Relaxed structures from a DFT study of Ga on As's site at the Ga core of the perfect 60° dislocation in GaAs (F-43m)

They can include metastable forms and reference structures, such as a clean host or a free molecule. Learned potentials proposed many of the starting structures, and made any amorphous part.

The defect in the dipole's cell (As287Ga289, charge +2), relaxed in r2SCAN:
576
Lattice="18.9511 -19.7375 -0.8986 22.6495 19.7375 0.508 0 0 16.0337" pbc="T T T"
As 24.814 -0.433 -0.242
As 22.988 -3.712 -0.001
Ga 18.331 -2.876 -0.014
Ga 25.292 -2.878 -0.024
Ga 23.178 -6.177 0.133
As 16.09 -3.751 0.077
As 20.644 -16.862 0.21
Ga 23.022 -16.027 0.205
As 23.186 -13.563 0.236
As 25.6 -10.286 0.23
Ga 20.929 -9.455 0.22
As 20.869 -6.993 0.157
As 27.968 -6.941 0.206
Ga 16.268 -6.193 0.217
Ga 30.446 -3.406 0.154
Ga 16.128 -16.032 0.265
As 16.28 -13.579 0.328
Ga 25.55 -12.771 0.251
Ga 18.583 -12.741 0.264
As 18.624 -10.284 0.266
Ga 27.942 -9.445 0.275
Ga 30.287 -5.918 0.349
Ga 14.07 -9.483 0.384
As 14.011 -7.06 0.386
Ga 11.645 -3.012 0.406
As 11.138 -0.64 0.381
As 11.785 -10.291 0.513
Ga 32.825 -2.712 0.511
Ga 9.476 -6.367 0.619
As 7.164 -7.05 0.727
As 9.473 -3.985 0.749
As 40.433 -0.435 0.664
As 33.571 -0.311 0.737
Ga 35.936 0.459 0.693
As 36.472 2.878 0.839
Ga 5.176 -2.853 0.879
Ga 1.198 0.44 1.046
Ga 32.136 3.963 1.005
Ga 34.443 7.039 0.961
As 5.711 -0.438 1.073
Ga 8.133 0.337 1.067
As 8.822 2.747 1.138
As 29.903 3.094 1.149
As 32.13 6.353 1.064
Ga 27.566 7.072 1.242
Ga 29.816 10.279 1.165
Ga 11.356 3.456 1.266
As 11.316 6.004 1.252
Ga 13.652 6.925 1.329
As 13.66 9.442 1.282
As 27.524 9.494 1.26
Ga 25.334 13.59 1.341
Ga 25.447 3.744 1.413
As 18.405 6.153 1.41
As 25.314 6.189 1.356
Ga 20.711 6.983 1.405
As 20.669 9.445 1.378
Ga 16.001 10.275 1.352
Ga 22.973 10.282 1.352
As 23.031 12.74 1.381
As 16.067 12.761 1.357
Ga 18.424 13.559 1.397
As 25.512 16.042 1.422
As 14.444 -0.536 1.543
As 16.252 2.837 1.463
As 23.211 2.86 1.505
Ga 18.556 3.688 1.493
As 18.636 16.024 1.458
Ga 21.002 16.864 1.464
As 21.36 -0.438 1.744
As 28.268 -0.362 1.739
Ga 16.676 0.391 1.666
Ga 23.62 0.42 1.721
As 19.506 -3.715 2.015
As 26.532 -3.687 2.045
Ga 21.785 -2.88 1.975
Ga 30.292 0.866 2.037
Ga 14.928 -2.92 2.062
Ga 28.828 -2.793 2.131
Ga 19.535 -16.025 2.221
Ga 22.039 -12.738 2.24
As 22.088 -10.273 2.228
Ga 24.419 -9.464 2.222
As 17.418 -7.012 2.223
As 24.375 -6.989 2.157
Ga 19.699 -6.171 2.153
Ga 26.708 -6.172 2.172
As 17.202 -16.885 2.259
As 19.709 -13.567 2.263
Ga 15.182 -12.731 2.344
As 29.121 -10.324 2.294
Ga 17.485 -9.461 2.274
As 31.494 -6.93 2.313
As 15.2 -10.296 2.375
Ga 12.872 -6.265 2.406
As 12.745 -3.853 2.393
Ga 10.64 -9.522 2.539
Ga 33.858 -6.115 2.458
As 34.059 -3.628 2.48
As 10.614 -7.124 2.598
Ga 36.468 -2.869 2.575
As 36.988 -0.431 2.687
Ga 39.357 0.416 2.679
Ga 6.076 -6.207 2.754
Ga 8.464 -3.087 2.793
Ga 32.603 0.719 2.759
As 6.164 -3.776 2.86
Ga 35.46 3.788 2.859
As 35.54 6.211 2.946
As 2.275 -0.413 3.047
As 33.169 3.084 2.981
As 9.047 -0.722 3.094
Ga 4.65 0.439 3.075
As 5.204 2.864 3.107
Ga 7.652 3.623 3.137
Ga 30.998 7.112 3.09
As 30.966 9.514 3.148
Ga 28.77 3.897 3.166
As 7.759 6.111 3.161
As 28.719 6.306 3.229
Ga 10.139 6.891 3.236
As 12.668 2.71 3.309
As 24.113 9.456 3.349
Ga 12.498 10.301 3.278
Ga 26.395 10.304 3.279
As 26.429 12.741 3.329
Ga 13.146 0.244 3.426
As 26.602 2.911 3.42
Ga 14.988 3.64 3.425
As 14.879 6.123 3.358
As 21.882 6.159 3.414
Ga 17.205 6.968 3.4
Ga 24.162 7.006 3.363
As 17.181 9.444 3.364
Ga 19.508 10.265 3.382
As 19.575 12.732 3.399
Ga 21.902 13.566 3.394
Ga 24.439 16.892 3.44
As 19.765 2.858 3.522
Ga 22.042 3.703 3.494
As 22.107 16.026 3.461
As 17.896 -0.441 3.716
Ga 20.16 0.412 3.709
Ga 27.048 0.49 3.717
As 24.824 -0.437 3.766
As 22.992 -3.715 4.013
Ga 18.331 -2.875 3.996
Ga 25.294 -2.874 4.032
Ga 23.179 -6.18 4.146
As 16.09 -3.75 4.086
As 20.646 -16.86 4.219
Ga 23.025 -16.025 4.214
As 23.19 -13.559 4.245
As 25.607 -10.277 4.237
Ga 20.928 -9.456 4.229
As 20.869 -6.994 4.167
As 27.96 -6.927 4.208
Ga 16.269 -6.192 4.226
As 30.357 -3.458 4.156
Ga 16.121 -16.038 4.273
As 16.276 -13.583 4.337
Ga 25.555 -12.766 4.259
Ga 18.58 -12.743 4.273
As 18.623 -10.286 4.275
Ga 27.956 -9.445 4.277
Ga 30.315 -6.019 4.271
Ga 14.071 -9.482 4.392
As 14.012 -7.059 4.395
Ga 11.645 -3.012 4.414
As 11.137 -0.64 4.388
As 11.786 -10.29 4.522
Ga 32.924 -2.75 4.474
Ga 9.476 -6.367 4.628
As 7.164 -7.051 4.735
As 40.437 -0.435 4.675
As 33.51 -0.32 4.739
Ga 35.919 0.44 4.696
As 9.472 -3.986 4.758
As 36.46 2.866 4.846
Ga 5.176 -2.852 4.888
Ga 32.141 3.967 5.015
Ga 34.446 7.042 4.969
As 5.711 -0.437 5.082
Ga 8.132 0.337 5.076
Ga 1.202 0.441 5.057
As 8.822 2.746 5.147
As 32.132 6.355 5.073
As 29.905 3.108 5.158
Ga 29.816 10.279 5.174
Ga 11.356 3.455 5.275
As 11.316 6.001 5.261
Ga 13.654 6.916 5.345
Ga 27.566 7.072 5.25
As 13.665 9.429 5.298
As 27.524 9.493 5.268
Ga 25.334 13.59 5.349
Ga 25.452 3.737 5.424
As 18.405 6.153 5.418
As 25.316 6.184 5.362
Ga 20.71 6.983 5.413
As 20.67 9.445 5.386
Ga 16.004 10.27 5.362
Ga 22.973 10.283 5.359
As 23.031 12.74 5.389
As 16.072 12.758 5.364
Ga 18.429 13.557 5.408
As 25.511 16.042 5.431
As 16.252 2.837 5.472
As 23.214 2.857 5.512
Ga 18.555 3.688 5.501
As 18.644 16.021 5.472
Ga 21.009 16.864 5.478
As 14.444 -0.536 5.55
Ga 16.675 0.392 5.674
Ga 23.625 0.418 5.737
As 21.364 -0.44 5.752
As 28.277 -0.359 5.769
As 19.509 -3.715 6.024
Ga 21.789 -2.881 5.992
As 26.596 -3.666 6.06
Ga 14.927 -2.919 6.07
Ga 28.937 -2.775 6.102
Ga 30.277 0.897 6.068
Ga 19.534 -16.024 6.229
Ga 22.041 -12.734 6.248
As 22.094 -10.268 6.236
Ga 24.426 -9.456 6.231
As 17.419 -7.012 6.232
As 24.389 -6.979 6.166
Ga 19.699 -6.171 6.163
Ga 26.721 -6.149 6.19
As 17.199 -16.884 6.267
As 19.71 -13.565 6.272
As 29.12 -10.318 6.304
Ga 17.485 -9.461 6.283
As 31.482 -6.889 6.325
Ga 15.182 -12.732 6.353
As 15.2 -10.296 6.384
Ga 12.873 -6.264 6.415
As 12.744 -3.852 6.401
Ga 10.641 -9.522 6.548
Ga 33.861 -6.127 6.463
As 34.025 -3.641 6.512
As 10.615 -7.123 6.607
Ga 36.461 -2.866 6.574
As 36.973 -0.432 6.695
Ga 39.352 0.417 6.684
Ga 6.077 -6.206 6.763
Ga 8.465 -3.087 6.801
Ga 32.58 0.721 6.788
As 6.165 -3.776 6.868
Ga 35.462 3.786 6.867
As 33.172 3.08 6.989
As 35.54 6.209 6.955
As 9.047 -0.722 7.102
As 2.276 -0.413 7.057
Ga 4.651 0.44 7.085
As 5.205 2.866 7.116
Ga 7.653 3.625 7.145
Ga 30.999 7.113 7.099
Ga 28.768 3.903 7.18
As 7.761 6.114 7.17
As 28.719 6.31 7.239
Ga 10.141 6.892 7.244
As 30.966 9.514 7.157
As 12.668 2.709 7.318
Ga 12.491 10.317 7.272
Ga 26.396 10.304 7.287
As 26.429 12.741 7.338
Ga 13.147 0.244 7.434
As 26.603 2.91 7.433
Ga 14.989 3.637 7.436
As 14.881 6.12 7.371
As 21.883 6.159 7.421
Ga 17.207 6.966 7.41
Ga 24.162 7.007 7.369
As 17.182 9.443 7.375
As 24.114 9.457 7.355
Ga 19.51 10.263 7.391
As 19.577 12.729 7.41
Ga 21.904 13.565 7.404
As 19.766 2.858 7.528
Ga 22.043 3.702 7.502
As 22.11 16.024 7.473
Ga 24.442 16.892 7.451
As 17.896 -0.441 7.722
Ga 20.16 0.412 7.717
Ga 27.05 0.492 7.731
As 24.825 -0.434 7.781
As 23.012 -3.708 8.021
Ga 18.33 -2.874 8.005
Ga 25.324 -2.871 8.032
As 16.089 -3.75 8.093
As 20.645 -16.859 8.227
Ga 23.025 -16.023 8.223
As 25.609 -10.272 8.247
Ga 20.931 -9.453 8.238
As 20.875 -6.99 8.175
As 27.96 -6.919 8.225
Ga 16.268 -6.192 8.235
Ga 23.186 -6.174 8.156
As 30.344 -3.437 8.201
Ga 16.12 -16.039 8.282
As 16.276 -13.583 8.345
As 23.191 -13.557 8.253
Ga 25.556 -12.763 8.268
Ga 18.581 -12.742 8.282
As 18.625 -10.285 8.283
Ga 27.958 -9.439 8.289
Ga 30.305 -5.994 8.298
Ga 14.071 -9.482 8.401
As 14.011 -7.059 8.403
Ga 11.644 -3.012 8.423
As 11.138 -0.64 8.396
As 11.786 -10.29 8.531
Ga 32.887 -2.745 8.51
Ga 9.477 -6.367 8.636
As 7.164 -7.05 8.744
As 40.429 -0.434 8.682
Ga 35.913 0.438 8.71
As 9.472 -3.985 8.766
As 33.504 -0.322 8.755
Ga 5.179 -2.852 8.896
As 36.459 2.865 8.855
Ga 32.142 3.965 9.024
Ga 34.445 7.041 8.978
As 5.713 -0.437 9.09
Ga 8.135 0.338 9.084
Ga 1.198 0.442 9.064
As 32.132 6.353 9.082
As 8.823 2.748 9.155
As 29.906 3.106 9.166
Ga 29.817 10.28 9.182
Ga 11.357 3.457 9.283
As 11.316 6.006 9.27
Ga 13.651 6.927 9.348
Ga 27.566 7.074 9.26
As 13.658 9.449 9.301
As 27.524 9.494 9.277
Ga 25.447 3.749 9.425
As 18.406 6.153 9.427
As 25.313 6.192 9.368
Ga 20.712 6.981 9.422
As 20.672 9.443 9.395
Ga 16.003 10.272 9.369
Ga 22.975 10.28 9.368
As 23.033 12.738 9.398
As 16.067 12.76 9.376
Ga 18.426 13.557 9.415
Ga 25.336 13.589 9.358
As 25.515 16.041 9.439
As 16.254 2.837 9.481
As 23.212 2.86 9.519
Ga 18.557 3.687 9.51
As 18.628 16.022 9.477
Ga 21.001 16.864 9.482
As 14.445 -0.536 9.558
Ga 16.677 0.391 9.683
Ga 23.619 0.419 9.743
As 21.359 -0.438 9.758
As 28.269 -0.358 9.787
As 19.509 -3.714 10.028
Ga 21.789 -2.88 9.992
As 26.603 -3.657 10.081
Ga 14.927 -2.92 10.078
Ga 30.269 0.895 10.085
Ga 19.534 -16.023 10.237
As 22.095 -10.266 10.245
Ga 24.428 -9.452 10.242
As 17.42 -7.011 10.24
As 24.392 -6.975 10.177
Ga 19.701 -6.17 10.17
Ga 26.723 -6.138 10.209
Ga 28.952 -2.771 10.156
As 17.198 -16.885 10.276
As 19.711 -13.564 10.28
Ga 22.042 -12.733 10.257
As 29.12 -10.313 10.315
Ga 17.486 -9.46 10.291
As 31.476 -6.877 10.343
Ga 15.182 -12.732 10.361
As 15.201 -10.296 10.392
Ga 12.872 -6.264 10.423
As 12.744 -3.852 10.409
Ga 33.857 -6.121 10.477
As 34.017 -3.637 10.529
Ga 10.641 -9.521 10.556
As 10.615 -7.123 10.615
Ga 36.454 -2.865 10.588
As 36.969 -0.431 10.708
Ga 39.349 0.417 10.694
Ga 6.077 -6.206 10.771
Ga 8.465 -3.087 10.81
Ga 32.57 0.719 10.807
As 6.166 -3.776 10.877
Ga 35.46 3.785 10.877
As 33.171 3.078 10.999
As 35.54 6.209 10.963
As 9.049 -0.722 11.11
As 2.277 -0.413 11.062
Ga 4.652 0.44 11.091
As 5.206 2.866 11.124
Ga 30.999 7.115 11.107
Ga 7.654 3.626 11.153
Ga 28.771 3.901 11.189
As 7.761 6.116 11.179
As 28.72 6.309 11.248
As 30.966 9.516 11.165
As 12.668 2.711 11.326
Ga 10.141 6.896 11.253
Ga 12.488 10.327 11.285
Ga 26.396 10.304 11.296
As 26.43 12.741 11.347
Ga 13.148 0.244 11.443
As 26.594 2.931 11.433
Ga 14.988 3.64 11.443
As 14.879 6.127 11.375
As 21.883 6.159 11.43
Ga 17.206 6.967 11.418
Ga 24.162 7.007 11.379
As 17.181 9.445 11.383
As 24.114 9.457 11.365
Ga 19.509 10.263 11.399
As 19.575 12.73 11.417
Ga 21.903 13.564 11.41
As 19.766 2.858 11.538
Ga 22.043 3.703 11.51
As 22.11 16.023 11.475
Ga 24.442 16.892 11.455
As 17.896 -0.441 11.732
Ga 20.16 0.411 11.725
Ga 27.029 0.523 11.727
As 24.815 -0.429 11.783
As 23.001 -3.707 12.023
Ga 18.331 -2.876 12.011
Ga 25.308 -2.869 12.037
As 16.09 -3.75 12.101
As 20.647 -16.859 12.234
Ga 23.026 -16.023 12.231
Ga 20.93 -9.453 12.246
As 20.873 -6.99 12.183
As 27.962 -6.913 12.24
Ga 16.268 -6.192 12.242
Ga 23.183 -6.172 12.164
Ga 16.119 -16.039 12.292
As 23.192 -13.556 12.261
Ga 25.556 -12.761 12.277
Ga 18.58 -12.742 12.29
As 18.624 -10.285 12.291
As 25.61 -10.271 12.257
Ga 27.957 -9.432 12.302
Ga 30.306 -5.978 12.332
As 30.329 -3.425 12.272
As 16.276 -13.583 12.353
Ga 14.071 -9.482 12.409
As 14.011 -7.059 12.411
Ga 11.645 -3.012 12.431
As 11.139 -0.639 12.405
As 11.786 -10.29 12.539
Ga 32.885 -2.759 12.546
Ga 9.477 -6.367 12.645
As 40.437 -0.434 12.687
Ga 35.908 0.437 12.727
As 7.164 -7.05 12.752
As 9.473 -3.985 12.774
As 33.499 -0.325 12.771
Ga 5.177 -2.853 12.904
As 36.458 2.865 12.865
Ga 32.14 3.967 13.032
Ga 34.445 7.042 12.986
As 5.712 -0.438 13.098
Ga 8.134 0.337 13.092
Ga 1.202 0.442 13.07
As 32.133 6.355 13.089
As 8.823 2.747 13.163
As 29.909 3.099 13.174
Ga 29.816 10.28 13.19
Ga 11.357 3.457 13.292
As 11.316 6.006 13.278
Ga 27.566 7.073 13.268
As 13.657 9.452 13.309
As 27.524 9.494 13.286
Ga 25.447 3.747 13.438
As 18.406 6.153 13.435
As 25.313 6.191 13.38
Ga 13.65 6.927 13.358
Ga 20.712 6.982 13.43
As 20.67 9.444 13.403
Ga 16.001 10.275 13.379
Ga 22.974 10.281 13.376
As 23.032 12.739 13.406
As 16.064 12.763 13.387
Ga 18.424 13.558 13.424
Ga 25.335 13.59 13.365
As 25.512 16.042 13.447
As 16.253 2.837 13.488
As 23.211 2.861 13.529
Ga 18.556 3.687 13.518
As 18.64 16.022 13.479
Ga 21.008 16.864 13.486
As 14.445 -0.536 13.568
Ga 16.676 0.39 13.691
Ga 23.618 0.421 13.747
As 21.358 -0.438 13.768
As 28.246 -0.327 13.752
As 19.505 -3.715 14.037
Ga 21.784 -2.882 13.997
As 26.595 -3.643 14.066
Ga 14.928 -2.92 14.087
Ga 30.266 0.885 14.104
Ga 19.536 -16.024 14.245
As 17.418 -7.012 14.248
As 24.392 -6.974 14.183
Ga 19.698 -6.171 14.177
Ga 26.722 -6.127 14.224
As 17.202 -16.884 14.284
As 19.711 -13.564 14.288
Ga 22.041 -12.734 14.265
As 22.094 -10.267 14.253
As 29.12 -10.314 14.325
Ga 17.485 -9.461 14.299
Ga 24.425 -9.452 14.251
Ga 28.92 -2.694 14.272
Ga 15.182 -12.732 14.37
As 15.2 -10.296 14.4
As 31.469 -6.871 14.372
Ga 12.873 -6.265 14.431
As 12.745 -3.852 14.418
Ga 33.851 -6.105 14.488
Ga 10.64 -9.522 14.564
As 10.615 -7.123 14.623
As 34.048 -3.626 14.555
Ga 36.463 -2.867 14.587
As 36.988 -0.431 14.713
Ga 39.356 0.417 14.697
Ga 6.076 -6.206 14.779
Ga 8.465 -3.087 14.817
Ga 32.579 0.717 14.829
As 6.165 -3.776 14.885
Ga 35.46 3.786 14.886
As 33.17 3.081 15.006
As 35.54 6.21 14.971
As 9.048 -0.722 15.119
As 2.276 -0.413 15.071
Ga 4.651 0.439 15.1
As 5.205 2.865 15.132
Ga 30.998 7.113 15.115
Ga 7.654 3.625 15.161
Ga 28.77 3.898 15.193
As 7.761 6.114 15.187
As 30.966 9.515 15.173
As 12.668 2.71 15.334
As 28.72 6.306 15.256
Ga 10.14 6.896 15.262
Ga 12.488 10.334 15.298
Ga 26.395 10.305 15.304
As 26.596 2.923 15.449
Ga 14.988 3.639 15.45
As 14.879 6.124 15.382
As 21.882 6.16 15.44
Ga 17.206 6.968 15.425
Ga 24.161 7.007 15.388
As 17.18 9.445 15.39
As 24.113 9.457 15.374
Ga 19.508 10.265 15.406
As 19.575 12.731 15.425
As 26.429 12.741 15.355
Ga 21.902 13.566 15.418
Ga 13.147 0.243 15.451
As 19.766 2.858 15.547
Ga 22.042 3.703 15.518
As 22.108 16.025 15.485
Ga 24.439 16.891 15.465
As 17.896 -0.441 15.741
Ga 20.159 0.412 15.733
Ga 27.034 0.504 15.719
